First-principles data

r2SCAN on HSE06 geometries gives a La_Hf-Lu_Hf pair in monoclinic HfO₂ (charge -1, spin 1/2, about C1 symmetry, nucleus: Lu with 7 O at 2.13 to 2.47 Å, part of the defect, 2.14 Å from the atom with the most spin) (remark: this charge is never the stable one) a net spin on the atom (in its Voronoi cell) of 0.004 electrons.
r2SCAN on HSE06 geometries predicts that an In_Si-Te_Si pair in diamond cubic Si [Fd-3m] (charge 0, spin 1/2, about C3v symmetry, nucleus: Si with 4 Si at 2.35 to 2.36 Å, 5.77 Å from the atom with the most spin, mean of 6 alike) (remark: the cell is far too small for this state) has a net spin on the atom (in its Voronoi cell) of 0.007 electrons.